| crystal | case | functional | remark | result |
|---|---|---|---|---|
| bare Ru(0001) | reaction SiH3(NiPr2) → SiH3* + NiPr2* (SiH3(NiPr2) = (diisopropylamino)silane) at a full inhibitor layer of butanethiol (bound by BuSH → C4H9S* + ½ H2; 5.7 per nm²), less one molecule per cell,, 1.57 nm² cell | r²SCAN+rVV10 | not checked against measurements; from a constrained structure, not a true saddle; the inhibitors move aside, over an unknown barrier | E_TS relative to the separated reactants 1.80 eV; activation energy from the adsorbed state 2.34 eV; increase in TS energy caused by the inhibitor, relative to the uninhibited surface, each at its best site 4.72 eV |
| OH-terminated amorphous Al2O3 (7.2 OH nm⁻²) | reaction acetone → C3H5O* + H* (as an enolate), 1.11 nm² cell | HSE06-D3(BJ)//r²SCAN+rVV10 | r2SCAN+rVV10 missed its lab check on barriers; a lower path may exist; one patch of a glass that a learned potential made; other bonds change too; the slab has a lower form | E_TS relative to the separated reactants 0.06 eV |
| clean copper (111) surface | reaction [C6H13S]* + Ru(tmm)(CO)3 → [C6H13S]Ru(tmm)(CO)2* + CO (Ru(tmm)(CO)3 = tricarbonyl(trimethylenemethane)ruthenium) at a full inhibitor layer of hexanethiol (bound by HexSH → C6H13S* + ½ H2; 6.1 per nm²), 1.48 nm² cell | rev-vdW-DF2//r²SCAN+rVV10 | not checked against measurements; a structure isn't fully relaxed; from a constrained structure, not a true saddle; its electronic state is in doubt | E_TS relative to the separated reactants 9.40 eV; activation energy from the adsorbed state 9.62 eV |
| OH-terminated amorphous SiO2 (4.1 OH nm⁻²) | reaction [C2F3O2]* + HfCl4 → Cl* + [C2F3O2]HfCl3 at a full inhibitor layer of CF3COOH (bound by CF3COOH + OH* → C2O2F3* + H2O; 3.4 per nm²), 1.45 nm² cell | ωB97M-V//r²SCAN+rVV10 | not checked against measurements; an unconfirmed saddle; one patch of a glass that a learned potential made; the slab has a lower form | E_TS relative to the separated reactants 0.51 eV; activation energy from the adsorbed state 1.30 eV |
| clean tungsten (110) surface | reaction Hf(NMe2)4 → C8H23HfN4* + H* (by C-H scission; Hf(NMe2)4 = tetrakis(dimethylamido)hafnium) at a full inhibitor layer of 1,3-diisopropylimidazol-2-ylidene (bound by IiPr → C9H15N2* + ½ H2; 1.3 per nm²), less one molecule per cell,, 1.48 nm² cell | r²SCAN+rVV10 | not checked against measurements; an unconfirmed saddle | E_TS relative to the separated reactants -2.54 eV; activation energy from the adsorbed state 0.35 eV; increase in TS energy caused by the inhibitor, relative to the uninhibited surface, each at its best site 1.08 eV |
| amorphous HfO2 with 6.7 OH per nm² | reaction O-[C3H7Cl2Si]* + HfCp(NMe2)3 → O-Hf(C5H5)(NMe2)2* + [C3H7Cl2Si]NMe2* (HfCp(NMe2)3 = (cyclopentadienyl)tris(dimethylamido)hafnium) at a full inhibitor layer of trichloro(propyl)silane (bound by Si(nPr)Cl3 + H* → SiC3H7Cl2* + HCl; 2.5 per nm²), less one molecule per cell,, 1.19 nm² cell | ωB97M-V//r²SCAN+rVV10 | not checked against measurements; one patch of a glass that a learned potential made | E_TS relative to the separated reactants 0.57 eV; activation energy from the adsorbed state 1.82 eV |
| clean TiN(100) | reaction [C2H3O2]* + Mo(cht)(CO)3 → [C2H3O2]Mo(cht)(CO)2* + CO (Mo(cht)(CO)3 = tricarbonyl(cycloheptatriene)molybdenum) at a full inhibitor layer of acetic acid (bound by AcOH → C2H3O2* + ½ H2; 5.6 per nm²), less one molecule per cell,, 1.78 nm² cell | optB88-vdW//r²SCAN+rVV10 | not checked against measurements; a spectator ligand has slipped on or left its metal; an unconfirmed saddle | E_TS relative to the separated reactants 1.26 eV; activation energy from the adsorbed state 2.52 eV |
| amorphous Si3N4 with 4.3 NH2 and 4.3 NH per nm² | reaction [C6H5S]* + HfCp(NMe2)3 → NMe2* + [C6H5S]Hf(C5H5)(NMe2)2 (HfCp(NMe2)3 = (cyclopentadienyl)tris(dimethylamido)hafnium) at a full inhibitor layer of benzenethiol (bound by PhSH + NH2* → C6H5S* + NH3; 3.4 per nm²), 1.16 nm² cell | ωB97M-V//r²SCAN+rVV10 | not checked against measurements; from a constrained structure, not a true saddle; its edge-sharing tetrahedra may be unusually reactive; one patch of a glass that a learned potential made; the slab has a lower form | E_TS relative to the separated reactants 4.79 eV; activation energy from the adsorbed state 5.68 eV |
| clean molybdenum (110) surface | reaction Ru(tmm)(CO)3 → Ru(tmm)(CO)2* + CO* (Ru(tmm)(CO)3 = tricarbonyl(trimethylenemethane)ruthenium) at a full inhibitor layer of pyridine (bound by pyridine → C5H4N* + ½ H2; 4.6 per nm²), 1.54 nm² cell | r²SCAN+rVV10 | not checked against measurements; from a constrained structure, not a true saddle | E_TS relative to the separated reactants 2.70 eV; activation energy from the adsorbed state 3.20 eV; increase in TS energy caused by the inhibitor, relative to the uninhibited surface, each at its best site 8.05 eV |